First-principles data

- clean (111) surface of copper, HfCl4 adsorbed on a full inhibitor layer of butanoic acid (bound by nPrCOOH → C4H7O2* + ½ H2; 6.1 per nm²), less one molecule per cell,, supercell area 1.48 nm², p_gas = 10 Pa: transition-state theory on r²SCAN+rVV10 (remark: not checked against measurements; it binds more strongly between the inhibitors; rates may be too high at low temperature; with estimated vibrations) log10(equilibrium coverage) of the molecularly adsorbed species at 250 °C, as a fraction of sites and with reactions neglected -10.1
- a-HfO2 with 6.7 F/nm², MoCl5 adsorbed on a full inhibitor layer of (dimethylamino)trimethylsilane (bound by SiMe3(NMe2) + F* → C2H6N* + SiC3H9F; 2.5 per nm²), supercell area 1.19 nm², p_gas = 10 Pa: transition-state theory on rev-vdW-DF2//r²SCAN+rVV10 (remark: not checked against measurements; one patch of a glass that a learned potential made; the slab has a lower form; with estimated vibrations) log10(equilibrium coverage) of the molecularly adsorbed species at 400 °C, as a fraction of sites and with reactions neglected -7.7
- clean (100)-oriented TiN surface, Mo(CO)6 adsorbed on a full inhibitor layer of N,N-dimethylaniline (bound by PhNMe2 → C8H10N* + ½ H2; 2.2 per nm²), less one molecule per cell,, supercell area 1.78 nm², p_gas = 10 Pa: transition-state theory on rev-vdW-DF2//r²SCAN+rVV10 (remark: not checked against measurements; its electronic state is in doubt; with estimated vibrations) log10(equilibrium coverage) of the molecularly adsorbed species at 250 °C, as a fraction of sites and with reactions neglected -3.5
- amorphous SiO2 surface bearing 4.1 OH groups per nm², HfCl4 adsorbed on a full inhibitor layer of (dimethylamino)dimethyl(octyl)silane (bound by SiMe2(nOct)(NMe2) + H* → SiC10H23* + C2H7N; 2.8 per nm²), supercell area 1.45 nm², p_gas = 10 Pa: transition-state theory on rev-vdW-DF2//r²SCAN+rVV10 (remark: not checked against measurements; one patch of a glass that a learned potential made; the slab has a lower form; with estimated vibrations) log10(equilibrium coverage) of the molecularly adsorbed species at 250 °C, as a fraction of sites and with reactions neglected -8.0
- bare W(110), tris(cyclopentadienyl)lanthanum adsorbed on a full inhibitor layer of butanethiol (bound by BuSH → C4H9S* + ½ H2; 6.1 per nm²), less one molecule per cell,, 1.48 nm² cell, gas at 10 Pa: transition-state theory on r²SCAN+rVV10 (remark: not checked against measurements; the reference layer relaxed to a lower form; with estimated vibrations) log10(equilibrium coverage) of the molecularly adsorbed species at 250 °C, as a fraction of sites and with reactions neglected -6.9